First-principles data

formula & system & theory & remark & EB(Ti 2p3/2) (EF = 0, calibrated to one experimental line) [eV] \\
\hline
pristine TiN(100) & surface Ti atom (bonded to 5 N, and to N of the adsorbate; level with the adsorbate-free surface's top heavy atom; one of 2 alike) beside intact adsorbed Hf(NMe2)4, coverage 0.86 × 10¹⁴ cm⁻² & RPBE ΔSCF on r2SCAN+rVV10 geometries & its lab check passed, but had no case like this; its calibration, in a metal, may not carry over & 454.90 \\